| Crystal | Space group | Method | Result |
|---|---|---|---|
| scandium nickel silicide ScNiSi | Pnma | r²SCAN | square root of the per-axis mean-square displacement (MSD) of Sc at 0 K 0.044 Å; square root of the per-axis mean-square displacement (MSD) of Ni at 0 K 0.043 Å; square root of the per-axis mean-square displacement (MSD) of Si at 0 K 0.048 Å |
| calcium lanthanum palladium oxide CaLa2PdO6 | P2_1/c | r²SCAN | square root of the per-axis mean-square displacement (MSD) of Ca at 0 K 0.043 Å; square root of the per-axis mean-square displacement (MSD) of La at 0 K 0.034 Å; square root of the per-axis mean-square displacement (MSD) of Pd at 0 K 0.029 Å; square root of the per-axis mean-square displacement (MSD) of O at 0 K 0.059 Å |
| RhBO3 | R-3c | r²SCAN | square root of the per-axis mean-square displacement (MSD) of Rh at 0 K 0.028 Å; square root of the per-axis mean-square displacement (MSD) of B at 0 K 0.049 Å; square root of the per-axis mean-square displacement (MSD) of O at 0 K 0.050 Å |
| YSiTe3 | P-31m | r2SCAN+rVV10 | square root of the per-axis mean-square displacement (MSD) of Y at 0 K 0.044 Å; square root of the per-axis mean-square displacement (MSD) of Si at 0 K 0.051 Å; square root of the per-axis mean-square displacement (MSD) of Te at 0 K 0.042 Å |
| Cd4Te3Se | P-43m | r2SCAN+rVV10 | square root of the per-axis mean-square displacement (MSD) of Cd at 0 K 0.049 Å; square root of the per-axis mean-square displacement (MSD) of Te at 0 K 0.043 Å; square root of the per-axis mean-square displacement (MSD) of Se at 0 K 0.047 Å |
| BaAlF6 | R-3m | r²SCAN | square root of the per-axis mean-square displacement (MSD) of Ba at 0 K 0.041 Å; square root of the per-axis mean-square displacement (MSD) of Al at 0 K 0.052 Å; square root of the per-axis mean-square displacement (MSD) of F at 0 K 0.071 Å |
| strontium gallium phosphide Sr3Ga2P4 | C2/c | r²SCAN | square root of the per-axis mean-square displacement (MSD) of Sr at 0 K 0.046 Å; square root of the per-axis mean-square displacement (MSD) of Ga at 0 K 0.043 Å; square root of the per-axis mean-square displacement (MSD) of P at 0 K 0.052 Å |
| copper indium aluminum selenide CuIn4AlSe8 | P-42m | r2SCAN+rVV10 | square root of the per-axis mean-square displacement (MSD) of Cu at 0 K 0.058 Å; square root of the per-axis mean-square displacement (MSD) of In at 0 K 0.042 Å; square root of the per-axis mean-square displacement (MSD) of Al at 0 K 0.054 Å; square root of the per-axis mean-square displacement (MSD) of Se at 0 K 0.046 Å |
| Al3O3N | Pnma | r²SCAN | square root of the per-axis mean-square displacement (MSD) of Al at 0 K 0.041 Å; square root of the per-axis mean-square displacement (MSD) of O at 0 K 0.048 Å; square root of the per-axis mean-square displacement (MSD) of N at 0 K 0.046 Å |
| magnesium tungsten fluoride MgWF6 | R-3 | r2SCAN+U | square root of the per-axis mean-square displacement (MSD) of Mg at 0 K 0.052 Å; square root of the per-axis mean-square displacement (MSD) of W at 0 K 0.032 Å; square root of the per-axis mean-square displacement (MSD) of F at 0 K 0.068 Å |
| In2CrTiF8 | P-1 | r2SCAN+U+rVV10 | square root of the per-axis mean-square displacement (MSD) of In at 0 K 0.051 Å; square root of the per-axis mean-square displacement (MSD) of Cr at 0 K 0.040 Å; square root of the per-axis mean-square displacement (MSD) of Ti at 0 K 0.042 Å; square root of the per-axis mean-square displacement (MSD) of F at 0 K 0.067 Å |
| platinum tin sulfide PtSn3S8 | R-3m | r2SCAN+rVV10 | square root of the per-axis mean-square displacement (MSD) of Pt at 0 K 0.029 Å; square root of the per-axis mean-square displacement (MSD) of Sn at 0 K 0.038 Å; square root of the per-axis mean-square displacement (MSD) of S at 0 K 0.049 Å |
| PrHo3S6 | P21/m | r²SCAN | square root of the per-axis mean-square displacement (MSD) of Pr at 0 K 0.035 Å; square root of the per-axis mean-square displacement (MSD) of Ho at 0 K 0.034 Å; square root of the per-axis mean-square displacement (MSD) of S at 0 K 0.050 Å |
| SrMoSiO5 | C2/c | r2SCAN+U | square root of the per-axis mean-square displacement (MSD) of Sr at 0 K 0.044 Å; square root of the per-axis mean-square displacement (MSD) of Mo at 0 K 0.031 Å; square root of the per-axis mean-square displacement (MSD) of Si at 0 K 0.040 Å; square root of the per-axis mean-square displacement (MSD) of O at 0 K 0.056 Å |
| rubidium lutetium oxide RbLuO2 | R-3m | r²SCAN | square root of the per-axis mean-square displacement (MSD) of Rb at 0 K 0.045 Å; square root of the per-axis mean-square displacement (MSD) of Lu at 0 K 0.029 Å; square root of the per-axis mean-square displacement (MSD) of O at 0 K 0.056 Å |
| cesium praseodymium mercury selenide CsPrHgSe3 | Cmcm | r2SCAN+rVV10 | square root of the per-axis mean-square displacement (MSD) of Cs at 0 K 0.051 Å; square root of the per-axis mean-square displacement (MSD) of Pr at 0 K 0.040 Å; square root of the per-axis mean-square displacement (MSD) of Hg at 0 K 0.043 Å; square root of the per-axis mean-square displacement (MSD) of Se at 0 K 0.045 Å |